## AgAlMo₈Nb₄Ti₂ (C2/m)
DFT-PBEsol results
volume: 15.8 Å³ per atom

## Y₃Al₂ (P4/mmm), under 6 GPa
DFT-PBEsol results
volume: 22.4 Å³ per atom

## SnAg (Pm3̄m)
revTPSS results
volume: 21.1 Å³ per atom

## AuPt₃ (Pm3̄m)
DFT (LDA) results
volume: 15.2 Å³ per atom

## ordered Sr₁.₅Ca₁.₅Zn (P2/m)
BEEF-vdW results
remark: doubtful: it includes the strain energy of another functional's geometry
energy of formation: -0.11 eV per atom

## RhPtCa₂Si₂ (P2₁/m), biaxially strained by +0.75% in the (001) plane
DFT (r2SCAN) results
volume: 20.0 Å³ per atom

## Sn₃Cr (I4/mmm)
DFT (r2SCAN) results
density: 7.082 g/cm³
mean distance to the nearest neighbour: 3.210 Å
lattice constant a: 4.567 Å
lattice constant c: 18.35 Å
mean distance from the Sn site to its 12 nearest neighbours: 3.234 Å

## BiPbAu (P3m1), biaxially strained by +2% in the (0001) plane
DFT (r2SCAN) results
volume: 30.0 Å³ per atom

## Ni5AgIn9 (P31m), +2% biaxial strain in the (0001) plane
WC results
density of states within about 0.4 eV of the Fermi level: 0.342 states/eV per atom

## BaPd2Ga (R-3m)
MACE-MPA-0 (machine-learned potential) results
volume: 24.3 Å³ per atom

## ordered Hg₀.₅Cd₀.₅Se₀.₅Te₀.₅ (P4̄m2)
DFT-PBEsol results
bulk modulus: 46 GPa

## Al₈PtAgGd₂Ge₄ (C2/m)
DFT (r2SCAN) results
energy of formation: -0.53 eV per atom